First-principles data

We ran DFT-PBEsol on Al2 P1 Sb1 (No. 160) (biaxially strained by -1% in the (10$\bar{1}$0) plane) and found that its strain-induced change in total energy is 2.093 meV atom⁻¹ and its mean in-plane stress σ$_{∥}$ (positive = tensile) is -1.339 GPa.
When VReIr6 (P-6m2) (+1.5% biaxial strain in the (10-10) plane) is calculated with PET-OMat-S (machine-learned potential), the atomic volume is 14.6 Å^3/atom.
We ran DFT-PBEsol on MgZnO2 (P3m1) (-1% uniaxial strain along [0001]) and found that its atomic volume is 11.8 Å^3/atom.
When aluminium sulphide (No. 146) is calculated with PBEsol+D3(BJ), the atomic volume is 20.1 Å^3/atom.
When Bi2 Li3 Mg2 (No. 12) is calculated with DFT-PBEsol, the atomic volume is 22.7 Å^3/atom.
We ran MACE-MPA-0 (machine-learned potential) on Al5 Ga1 N3 P3 (No. 8) and found that its θ$_{D}$ from the mean sound velocity is 503.4 K.
We ran SevenNet-0 (machine-learned potential) on Fe1 Mn2 Pd9 (No. 123) (remark: without LO-TO splitting) and found that its top zone-centre optical mode is 169 cm⁻¹.
We ran DFT-PBEsol on Ge4 Si5 Sn3 (No. 156) (biaxially strained by -1% in the (0001) plane) and found that its cell length a is 4.034 Å, its cell parameter along the c axis is 20.33 Å, its theoretical density is 4.562 g/cc, its nearest-neighbor distance averaged over all atoms is 2.453 Å, its shortest bond length from Si to its first coordination sphere is 2.368 Å and its longest Si bond length in the first coordination shell is 2.523 Å.
When magnesium diiodide (No. 166) (biaxially strained by -1.6% in the (0001) plane) is calculated with PBE+D4 (remark: without LO-TO splitting), the top zone-centre optical mode is 276 cm⁻¹.
When As2 Mg4 O9 (No. 147) (at 6 gigapascals) is calculated with DFT (r2SCAN), the effective mass of electrons is 0.41 m₀.
We ran rigid-ion Morse (force field) on Ba1 O6 Sr1 Zr2 (No. 225) and found that its polycrystalline longitudinal elastic wave velocity v$_{l}$ is 7.448 km s⁻¹, its aggregate shear-wave velocity V$_{S}$ is 4.234 km s⁻¹ and its θ$_{D}$ from the mean sound velocity is 573.6 K.
When 1T-titanium(IV) selenide (No. 164) is calculated with PBE+D3(BJ), the cell length a is 3.482 Å, the cell parameter along the c axis is 5.856 Å, the theoretical density is 5.558 g/cc, the nearest-neighbor distance averaged over all atoms is 2.541 Å, the shortest bond length from Ti to its first coordination sphere is 2.541 Å and the longest Ti bond length in the first coordination shell is 2.541 Å. In the lab, TiSe2 (P-3m1) shows a = 3.53 Å (hexagonal) and a density of 5.26 g/cm³ (hexagonal).